Compound & System & Method & Closest bonding distance of adsorbate N to surface Y [Å] & Closest bonding distance of adsorbate H to surface Y [Å] & Closest bonding distance of adsorbate Si to surface O [Å] & Largest change in Si–H bond distance upon adsorption [Å] & Largest change in Si–N bond distance upon adsorption [Å] \\
\hline
trisilylamine adsorbed on fluorinated bixbyite Y2O3(111), with 3.1 bridging F per nm² & coverage 0.52 per nm², intact & r2SCAN+rVV10 & 2.67 & 2.31 & 1.69 & 0.150 & 0.063 \\